* bare Ru(0001) slab, Mo atom (in ClMoO; bonded to O and Cl, and to 2 Ru of the surface) of reacted MoOCl4 (split into ClMoO (on Ru) and 3 × Cl (on Ru)), at a coverage of 0.99/nm²: r2SCAN ΔSCF on r2SCAN+rVV10 geometries (remark: its lab check passed, but had no case like this; its calibration, in a metal, may not carry over; other products may be lower; less sure for a transition metal in a compound) core-level Mo 3d5/2 binding energy (from the Fermi level, calibrated to one measured line) 228.63 eV
* gaseous CrBr, name: chromium monobromide: binary-encounter-Bethe (BEB) theory on Hartree-Fock orbitals with an ωB97M-V threshold (remark: not checked against measurements; Hartree-Fock's electronic state may differ from DFT's) total electron-impact ionization cross section at 70 eV 8.07 Å², total electron-impact ionization cross section at 100 eV 7.58 Å², total electron-impact ionization cross section at 200 eV 5.85 Å², total electron-impact ionization cross section at 500 eV 3.43 Å², total electron-impact ionization cross section at 1000 eV 2.09 Å²
* breakup of surface-bound Br$_2$ into 2 adsorbed Br on Al$_3$Ti(110) terminated by Al: harmonic transition-state theory on RPBE//rev-vdW-DF2 (remark: no saddle, as the path falls straight to the products; a reactant or product has no intact minimum) log10 of the backward rate constant in s⁻¹ (300 °C, per site at unit coverages) -5.9
* the gas-phase reaction Ti(NMe2)3(NSi2H6) → Ti(NMe2)3 + NSi2H6, NSi2H6: disilylamido: PBE0-D3(BJ) (remark: not checked against measurements) bond dissociation enthalpy at 298 K 415.9 kJ/mol, reaction entropy at 298 K and 1 bar 199 J/(mol K)
* polar dissociation of an isolated ScOBr molecule to ScBr⁺ and O⁻ by electron impact: ωB97M-V//ωB97X-D3(BJ) (remark: not checked against measurements; unsure, as CCSD(T) disagrees) thermochemical threshold energy at 0 K 11.95 eV
* a-InGaZnO (In:Ga:Zn = 3:2:1), O atom (bonded to 3 In; 3.20 Å from the defect) at an O vacancy (charge +2; the missing O was bonded to 2 In and 1 Ga; nearest metals In at 2.2 Å, Ga at 2.3 Å, In at 2.6 Å, In at 3.0 Å and Ga at 3.4 Å): r2SCAN meta-GGA (remark: such values missed their lab check; a learned potential made the glass; the sign means little, as η is near 1) quadrupole coupling C_Q of ¹⁷O -4.84 MHz, field-gradient asymmetry η 1
* gas-phase reaction AlMeCl2 → AlCl2 + Me: r2SCAN-D4//PBE0-D3(BJ) (remark: not checked against measurements) bond dissociation enthalpy at 298 K 323.3 kJ/mol
* gaseous PH(OMe), name: hydrido(methoxo)phosphorus: binary-encounter-Bethe (BEB) theory on Hartree-Fock orbitals with an ωB97M-V threshold (remark: not checked against measurements) total electron-impact ionization cross section at 70 eV 7.99 Å², total electron-impact ionization cross section at 100 eV 7.78 Å², total electron-impact ionization cross section at 200 eV 6.17 Å², total electron-impact ionization cross section at 500 eV 3.62 Å², total electron-impact ionization cross section at 1000 eV 2.19 Å²
* Mo(110) (clean surface), bis(tert-butylimido)bis(dimethylamido)molybdenum adsorbed on a full inhibitor layer of butanal (bound by butanal → C4H7O* + ½ H2; 5.9 per nm²), less one molecule per cell,, 1.54 nm² surface unit cell: transition-state theory on optB88-vdW//r2SCAN+rVV10 (remark: not checked against measurements; with estimated vibrations) log10 of the rate constant of molecular desorption in s⁻¹ (150 °C) 8.9, log10 of the rate constant of molecular desorption in s⁻¹ (250 °C) 11.0, log10 of the rate constant of molecular desorption in s⁻¹ (350 °C) 12.4
* an Al dangling bond (backed by three N) near the interface of Si3N4 on the polar faces of Al0.25Ga0.75N, 0.7 Å into the Al0.25Ga0.75N from interface 1, the metal face, (0001), of Al0.25Ga0.75N against Si3N4: TASK (remark: one site in one model; the same calculation in HSE06 failed its lab check on Si and SiC) transition level above valence band of Al0.25Ga0.75N (+1/0) 2.88 eV
* gaseous TiF3Cl, name: chlorotrifluorotitanium: PBE0-D3(BJ)//ωB97X-D3(BJ) (remark: not checked against measurements) adiabatic ionization energy 12.04 eV, vertical electron affinity 1.20 eV, adiabatic electron affinity 2.00 eV, anion vertical detachment energy 2.82 eV
* SiO$_2$ in non-crystalline form, reaction Si-O + H2S → Si-SH + H-O of one molecule with one Si-O bond, one bond selected for low E$_{TS}$, r = 1.64 Å, CN(attacked Si) = 4 O, CN(leaving O) = 2 Si, θ(Si–O–Si) = 128°: r2SCAN on r2SCAN+rVV10 geometries (remark: not checked against measurements; a learned potential made the glass) energy of the molecule beside the bond before it reacts (relative to the free gas and the empty glass) -0.09 eV
* a-InGaZnO (In:Ga:Zn = 4:1:1), In atom (neighbours O at 2.05, 2.05, 2.23 and 2.32 Å; H at 1.86 Å; nearest metal In at 3.14 Å; 1.86 Å from the defect) at an O vacancy holding two H (charge +2; as one H on metal and a hydroxyl; the missing O was bonded to 4 In; nearest metals In at 2.1 Å, In at 2.2 Å, In at 2.3 Å, In at 2.7 Å and In at 3.6 Å): HSE06 ΔSCF on r2SCAN geometries (remark: not checked against measurements; a learned potential made the glass; includes a lasting rearrangement of the glass; without the cell's charged background, about 0.2 eV higher per unit of positive charge) core-level In 3d binding-energy shift (relative to its element's mean in the defect-free film) 0.48 eV
* gas-phase dissociation C2F5CH=CH2⁻ (much stretched) → CH2CHCF2 + CF3⁻, parent molecule: 3,3,4,4,4-pentafluoro-1-butene: ωB97M-V//ωB97X-D3(BJ) (remark: not checked against measurements; the ion is at best metastable; a dipole-bound anion wouldn't show in this basis) dissociation energy at 0 K 1.59 eV
* wurtzite-structure GaN containing 8.33 at.% magnesium and 8.33 at.% zirconium relative to total cations, fully relaxed, single Ga$_{40}$Mg$_4$Zr$_4$N$_{48}$ SQS: DFT-LDA (remark: not checked against measurements) lattice constant a 3.207 Å, lattice constant c 5.155 Å
* N on O's site in amorphous In-Ga oxide (In:Ga = 3:1), at an O site originally bonded to Ga at 1.85 Å, In at 2.17 Å, In at 2.31 Å, In at 2.32 Å, Fermi level at the conduction band minimum, against ½N2 and ½O2: r2SCAN meta-GGA (remark: a learned potential made the glass; not checked against measurements, and a related check on crystals missed; one site in one model; includes a lasting rearrangement of the glass) formation energy (charge +1) 5.12 eV
* wz-GaN, stress-free, lowest unconstrained path found for polarization reversal in 48 formula units: DFT-LDA (remark: not checked against measurements) switching barrier 126.6 meV per formula unit
* gaseous SiMe3(vinyl), name: vinyltrimethylsilane: binary-encounter-Bethe (BEB) theory on Hartree-Fock orbitals with an ωB97M-V threshold (remark: not checked against measurements) electron-impact ionization rate coefficient (Maxwellian electrons, kT = 2 eV) 3.2e-16 m³/s, electron-impact ionization rate coefficient (Maxwellian electrons, kT = 3 eV) 2.8e-15 m³/s, electron-impact ionization rate coefficient (Maxwellian electrons, kT = 5 eV) 2e-14 m³/s, electron-impact ionization rate coefficient (Maxwellian electrons, kT = 10 eV) 1.1e-13 m³/s
* amorphous InGaZnO4 of low density (5.24 g/cm³), O atom (bonded to 3 In and 1 Zn; 2.74 Å from the defect) at an O vacancy holding one H (charge -1; as H on metal; the missing O was bonded to 2 In and 2 Zn; nearest metals In at 1.7 Å, Zn at 1.8 Å, In at 2.1 Å, Zn at 2.3 Å and Ga at 3.4 Å): HSE06 on r2SCAN geometries (remark: such values missed their lab check; a learned potential made the glass; it may ionize in a larger cell; metals trap two of the electrons, and in HSE06 such forms are almost never as stable as charge +1) quadrupole coupling C_Q of ¹⁷O 1.92 MHz
* amorphous indium gallium zinc oxide (In:Ga:Zn = 1:4:1 in atomic ratio) with interstitial hydrogen, mean over 8 sites in a 1 Ga + 1 Zn environment: HSE06 hybrid DFT (remark: a learned potential made the glass; not checked against measurements; in r2SCAN it would probably ionise first at some sites) lowest single-hop barrier (charge -1, H moves among the metals) 1.03 eV
* single Pt atom adsorbed on the pristine β-Mo$_2$N(001) surface: transition-state theory on rev-vdW-DF2 (remark: the same calculation in r2SCAN+rVV10 missed its lab check on barriers) rate per path of hopping in the easiest direction (25 °C) 3e-17 s⁻¹, rate per path of hopping in the easiest direction (100 °C) 2.1e-11 s⁻¹, rate per path of hopping in the easiest direction (250 °C) 9.2e-05 s⁻¹, rate per path of hopping in the easiest direction (400 °C) 0.45 s⁻¹
* one N atom replacing one O atom in amorphous In-Ga oxide (In:Ga atomic ratio 1:1), in place of an O atom that was bonded to two Ga (1.98, 2.04 Å) and two In (2.16, 2.54 Å): HSE06 (relaxed in HSE06) (remark: a learned potential made the glass; not checked against measurements, and a related check on crystals missed; one site in one model) reaction energy of filling the O vacancy (negative if favourable) (from ½N2, charge 0 when empty and -1 when filled, Fermi level at the conduction band minimum) -0.51 eV, reaction energy of filling the O vacancy (negative if favourable) (from ½N2, charge +2 when empty and -1 when filled, Fermi level at the conduction band minimum) -0.81 eV
* a-Ga-Zn-O (cation ratio Ga:Zn = 1:1), Zn atom (neighbours O at 1.89, 1.93 and 1.97 Å; nearest metal Ga at 2.77 Å; 3.61 Å from the defect) at an O vacancy holding one H (charge 0; as H on metal; the missing O was bonded to 1 Ga and 3 Zn; nearest metals Zn at 2.0 Å, Zn at 2.0 Å, Ga at 2.0 Å, Zn at 2.1 Å and Zn at 3.6 Å): r2SCAN meta-GGA (remark: a learned potential made the glass; this form is never the stable one in HSE06) net s spin on the atom (in its PAW sphere) 0.035 electrons, net p spin on the atom (in its PAW sphere) 0.047 electrons, net d spin on the atom (in its PAW sphere) 0.016 electrons
* bare Co(0001) slab, O atom (in OH; bonded to H, and to 3 Co of the surface; one of 2 alike) of reacted H2O2 (split into 2 × OH (on Co)), at a coverage of 1.19/nm²: r2SCAN ΔSCF on r2SCAN+rVV10 geometries (remark: not checked against measurements; other products may be lower) core-level O 1s binding-energy shift (relative to O bonded to H and O in gaseous H2O2, after adding the adsorbate-free surface's work function) -4.31 eV, initial-state part of the O 1s shift (relative to O bonded to H and O in gaseous H2O2, after adding the adsorbate-free surface's work function) -0.06 eV, final-state (screening) part of the O 1s shift (relative to O bonded to H and O in gaseous H2O2, after adding the adsorbate-free surface's work function) -4.25 eV
* Ca:ZrO$_2$ in the antipolar Pbca phase, 3.12 cation% Ca, with compensating V_O on 1.56% of O sites, ε$_{xx}$ = ε$_{yy}$ = +3% referred to the polar phase's (111) plane, this phase's own lowest-energy orientation, one SQS realization, Zr$_{31}$CaO$_{63}$: r2SCAN+rVV10 effective coordination number of Ca 6.2, mean bond length of Ca 2.361 Å, effective coordination number of Zr 6.6, mean bond length of Zr 2.162 Å, effective coordination number of O 3.4, mean bond length of O 2.164 Å
* (0001)-cut slab of B4 (wurtzite, P63mc) ZnO with 2 cationic layers and vacuum on both sides, bare, faces named by its polarization as cut: HSE06 on r2SCAN+rVV10 geometries (remark: not checked against measurements; the film left that phase as it relaxed, and what it became depends on the search) excess energy per surface area (mean of both faces, relative to the crystal) 0.664 J/m², energy relative to the bulk wurtzite (P63mc) phase 374.8 meV per cation, vacuum level at the polarization's positive face minus that at its negative face -0.02 eV
* Se-doped GaAs (F-43m, 6.25% of As sites substituted, 1.4×10²¹ cm⁻³), neutral dopants arranged periodically, fixed undoped r2SCAN cell, without spin-orbit interaction: LAK on r2SCAN geometries (remark: the same calculation in HSE06 missed its lab check; the sampled k-points may miss some valleys) rise of the absorption edge (undoped host with as many electrons in jellium) 0.743 eV, optical effective mass (undoped host with as many electrons in jellium) 0.248 m_e, unscreened plasma energy (undoped host with as many electrons in jellium) 2.76 eV
* elementary step Al(C$_2$H$_5$)$_3$* → Al(C$_2$H$_5$)$_2$* + C$_2$H$_5$* over the Al/Ni termination of NiAl(110) after deposition of 12.8 Al atoms per nm², 0.94 nm² surface supercell: harmonic transition-state theory on optB88-vdW//rev-vdW-DF2 (remark: the same calculation in rev-vdW-DF2 missed its lab check on clean surfaces' barriers; an adsorbed state may be short-lived; no saddle, as the path falls straight to the products; may be too fast, as any rise to the separated fragments isn't counted) log10 of the forward rate constant in s⁻¹ (200 °C) 12.4, log10 of the forward rate constant in s⁻¹ (300 °C) 12.4, log10 of the forward rate constant in s⁻¹ (400 °C) 12.4
* gas-phase negative ion formation via e⁻ + VCl$_2$ → VCl⁻ + Cl: r2SCAN-D4//ωB97X-D3(BJ) (remark: not checked against measurements) thermochemical threshold energy at 0 K 3.89 eV
* ZrSiO$_4$ in non-crystalline form, reaction Si-O + H2O → Si-OH + H-O of one molecule with one Si-O bond, for cleavage of one 1.62 Å bond chosen for its low final-state energy, with attack on Si bound to 4 O and the leaving O bridging 1 Si and 2 Zr at 90° and 171° to the cleaved bond: r2SCAN on r2SCAN+rVV10 geometries (remark: barely checked against measurements; a learned potential made the glass; other bonds change too; probably about 0.2 eV too low, to judge by coupled cluster on molecules; the search is unsure in glasses with a metal; the attacked bond doesn't fully break; a higher saddle may lie on the way) transition-state energy (relative to the free gas and the empty glass) 0.42 eV
* V_O near the HfO$_2$/Si(001) interface, amorphous HfO$_2$ side, 3.8 Å from Si/HfO$_2$ interface 1 at the upper Si(001) face, site coordinated to 4 Hf: TASK (remark: one site in one model; shallow levels aren't counted; a lower structure may be missing) stable charge across the gap of Si 2 e
* amorphous Al$_2$O$_3$ with 7.2 OH groups/nm², F atom (bonded to Ta, and to Al of the surface) of intact adsorbed TaF5, at a coverage of 0.90/nm²: PBEsol ΔSCF on r2SCAN+rVV10 geometries (remark: not checked against measurements; one small patch, and a learned potential made the glass; the surface is metastable, as it has a lower form; a bond of the surface opens) core-level F 1s binding-energy shift (relative to F bonded to Ta in gaseous TaF5, 1.88 Å from its heavy neighbour) -2.38 eV